Compound; Symmetry; Functional; Remark; Theoretical smallest valence-to-conduction band separation at the same k-point [eV]
orthorhombic Ho1 Mn1 P1 S1; Pnma; r2SCAN+rVV10; 4f levels left out; 0.79